Task: estimate the r2SCAN on r2SCAN+rVV10 geometries result for a surface Si atom (bonded to 4 Ni and Si, and to I of the adsorbate; level with the adsorbate-free surface's top heavy atom) beside intact adsorbed SiI4 on bare NiSi(010), in the setting Pnma, whose b is the shortest axis (coverage 0.89 per nm²) (remark: the thin slab distorts; the surface is metastable, as it has a lower form; partly dissociated, with a bond stretched by over 18%; at best metastable, as a reacted form is lower).
Answer: Bader charge of Si (ground state) 0.42 e and Bader charge of Si (with the core hole, counting its charge) -0.34 e

Q: What does r2SCAN on r2SCAN+rVV10 geometries give for a surface Si atom (bonded to 3 Ge, and to F of the adsorbate; 0.5 Å below the adsorbate-free surface's top heavy atom) beside reacted BF3 (split into BF2 (on Ge) and F (on Si)) on p(2×2) asymmetric-dimer phase of clean Si$_{0.5}$Ge$_{0.5}$(100) (coverage 0.82 per nm²) (remark: one random arrangement of the alloy; other products may be lower)?
A: The Bader charge of Si (ground state) is 1.10 e and the Bader charge of Si (with the core hole, counting its charge) is 0.42 e.

Q: What does r²SCAN give for interstitial Co in 4H-SiC [P63mc] (4H polytype, charge -1, atom: Si with 4 C at 1.88 to 1.95 Å and 1 Co at 2.22 Å, 2.2 Å from the defect)?
A: The Bader charge of Si (ground state) is 2.66 e and the change in the Bader charge of Si (from the perfect crystal) is -0.07 e.

Task: estimate the r2SCAN on r2SCAN+rVV10 geometries result for a surface Si atom (bonded to 3 O, and to C of the adsorbate; 2.3 Å below the adsorbate-free surface's top heavy atom) beside reacted AlMe2Cl (split into CH3AlCl2 (with Cl from the slab, on Cl) and CH3 (on Si)) on (101) face of alpha-cristobalite (SiO$_{2}$) bearing 4.9 chlorine atoms per square nanometer (coverage 0.61 per nm²) (remark: other products may be lower).
Answer: Bader charge of Si (ground state) 3.12 e and Bader charge of Si (with the core hole, counting its charge) 3.00 e

Q: What does r2SCAN on r2SCAN+rVV10 geometries give for a Si atom (bonded to 3 C and Cl) of intact adsorbed SiMe3Cl on bare β-Si$_{3}$N$_{4}$ (10$\bar{1}$0) surface (coverage 0.76 per nm²) (remark: at best metastable, as a reacted form is lower)?
A: The Bader charge of Si (ground state) is 2.75 e, the Bader charge of Si (with the core hole, counting its charge) is 1.72 e and the adsorbate's gain of Bader electrons with the core hole (which overstates the charge transfer) is 0.14.

Task: estimate the r2SCAN on r2SCAN+rVV10 geometries result for a surface Si atom (bonded to 3 Co and Si, and to Hf of the adsorbate; level with the adsorbate-free surface's top heavy atom) beside intact adsorbed HfI4 on bare CoSi2(111), ending in a Si-Co-Si trilayer (coverage 0.91 per nm²) (remark: at best metastable, as a reacted form is lower).
Answer: Bader charge of Si (ground state) 0.43 e and Bader charge of Si (with the core hole, counting its charge) -0.43 e

Task: estimate the r2SCAN on r2SCAN+rVV10 geometries result for a surface Si atom (bonded to 3 Si, and to C of the adsorbate; 1.6 Å below the adsorbate-free surface's top heavy atom) beside reacted InMe3 (split into C2H7InO (with OH from the slab, with no bond to the surface) and CH3 (on Si)) on Si(111) surface with each topmost Si atom capped by one OH (coverage 0.87 per nm²) (remark: an idealized termination; other products may be lower).
Answer: Bader charge of Si (ground state) 0.79 e and Bader charge of Si (with the core hole, counting its charge) -0.74 e

Q: What does r2SCAN on r2SCAN+rVV10 geometries give for a Si atom (bonded to 4 Br, and to 2 O of the surface) of intact adsorbed SiBr4 on HfO$_{2}$($\bar{1}$11) (monoclinic, hydroxylated, 2.3 terminal OH nm⁻² + 2.3 bridging OH nm⁻²) (coverage 0.76 per nm²) (remark: partly dissociated, with a bond stretched by over 18%; at best metastable, as a reacted form is lower)?
A: The Bader charge of Si (ground state) is 2.74 e, the Bader charge of Si (with the core hole, counting its charge) is 2.03 e and the adsorbate's gain of Bader electrons with the core hole (which overstates the charge transfer) is 0.43.